1. ordered Sn0.25Si0.75 (#164): vdW-DF3-opt2 computed band gap 0.00 eV
2. ordered K0.5Li0.5CuBr2 (#23): PET-OMat-S (machine-learned potential) energy of formation -1.07 eV per atom